DFT results

formula & space group & system & functional & remark & result \\
\hline
ZnRh2Cu & I-4m2, no. 119 & fixed IrRh2Zn cell & r²SCAN & - & mean nearest-neighbour (NN) spacing 2.683 Å; Cu-site bond length averaged over the 12 nearest neighbours 2.687 Å \\
Ca4SeSF4 & C2/m & - & PBEsol & - & formation energy from the elements -3.18 eV/atom \\
Ni2ZrSi2 & I4/mmm, no. 139 & biaxially strained by -1.5% in the (110) plane & HSE06 & without LO-TO splitting & highest Γ-point phonon frequency 504 cm-1 \\
AgRh2Y3 & P4/mmm, no. 123 & biaxially strained by -0.75% in the (001) plane & PBEsol & - & atomic volume 20.5 Å³ per atom \\
TaNbWMo & I4/mmm & -1.5% biaxial strain in the (001) plane & r²SCAN & - & density of states within about 0.2 eV of the Fermi energy 0.595 states/eV per atom; E_strain 9.913 meV atom⁻¹; average of the two in-plane principal stresses (tension taken as positive) -6.375 GPa \\
Ni2RuTi & P4/mmm, no. 123 & - & LAK & - & density of states within about 0.2 eV of the Fermi energy 1.135 states/eV per atom; Fermi-surface average of vF 2.376 10⁵ m/s \\
In2Ga2P3Bi & R3m, no. 160 & - & HSE12s & - & theoretical band-gap energy 0.00 eV \\
Mo2NbHf & Pm, no. 6 & - & vdW-DF-cx & - & density of states within about 0.2 eV of the Fermi energy 0.972 states/eV per atom; Fermi-surface average of vF 4.464 10⁵ m/s \\
ordered Cs0.5Rb0.5LaO2 & P-6m2, no. 187 & +3% (0001) biaxial strain, out-of-plane dimension fixed & TM & - & E_strain 21.23 meV atom⁻¹; average of the two in-plane principal stresses (tension taken as positive) 5.550 GPa \\
CdKP & P63/mmc, no. 194 & - & PBEsol & without LO-TO splitting & highest Γ-point phonon frequency 279 cm-1 \\
Al2CO & P-4m2, no. 115 & - & LDA & - & atomic volume 10.9 Å³ per atom \\
Ca2N2F & C2/c, no. 15 & biaxially strained by -1% in the (001) plane & r²SCAN & - & lowest ω_opt(Γ) (< 0 if imaginary) 143.8 cm-1 \\